| crystal | case | theory | remark | log10 of the rate constant of desorption of the gaseous product in s⁻¹ (250 °C) |
|---|---|---|---|---|
| amorphous HfO$_2$ with 6.7 OH per 100 Å² of surface | reaction O-H* + B2H6 → O-B2H5* + H2, surface cell area 1.19 nm², p = 10 Pa | transition-state theory on HSE06-D3(BJ)//r²SCAN+rVV10 | not checked against measurements; one patch of a glass that a learned potential made; other bonds change too | 12.9 |
| amorphous SiO2 with 4.1 OH per nm² | reaction O-H* + Ru(EtCp)2 → O-Ru(EtCp)* + EtCpH (Ru(EtCp)2 = bis(ethylcyclopentadienyl)ruthenium) at a full inhibitor layer of 1,3-dimethylimidazol-2-ylidene (bound by IMe + H* → C5H9N2*; 0.7 per nm²), 1.45 nm² cell, gas at 10 Pa | transition-state theory on HSE06-D3(BJ)//r²SCAN+rVV10 | not checked against measurements; one patch of a glass that a learned potential made; the slab has a lower form; with estimated vibrations | 5.4 |
| Si(110) covered by a monolayer of hydrogen (one atom bound to each uppermost Si) | reaction Ru(tmm)(CO)3 → Ru(tmm)(CO)2* + CO (Ru(tmm)(CO)3 = tricarbonyl(trimethylenemethane)ruthenium), surface cell area 1.25 nm², p = 10 Pa | transition-state theory on HSE06-D3(BJ)//r²SCAN+rVV10 | not checked against measurements | 12.7 |